First-principles data

| Formula | Space group | Case | Method | Result |
|---|---|---|---|---|
| CoMoS2Se2 | - | isolated sheet, -3% uniaxial strain in its plane, at right angles to a shortest lattice vector | PBE | transverse strain in the plane 1.706 % |
| Mo6PtAl | Pm-3, No. 200 | +1.5% uniaxial strain along [110] | PBEsol | volume 15 Å³/atom |
| R-Nb2O5 | C2/m | -1% uniaxial strain along [100] | PW91 | hole mass (harmonic mean over directions) 2.054 m_e; energy relative to the unstrained cell 0.830 meV/atom; uniaxial stress, positive in tension -1.704 GPa |
| ordered In0.8Al0.2As0.6Sb0.4 | Cm, No. 8 | - | PBEsol | formation energy -0.2 eV/atom |